| Crystal | Symmetry | Theory | Compression modulus [GPa] |
|---|---|---|---|
| ordered K₂Mg₀.₅Cd₀.₅Sn | No. 187 | PBEsol | 14 |
| ZrTaCo₃Ni | No. 160 | EAM (force field) | 170 |
| Ta₆Ru₇ | No. 166 | PBEsol | 277 |
| Co₂Ga₂Ge | No. 164 | MACE-MPA-0 (machine-learned potential) | 137 |